Simulation summary

According to DFT-HSE06, beta-hafnium nitride iodide has a calculated energy gap of 1.75 eV.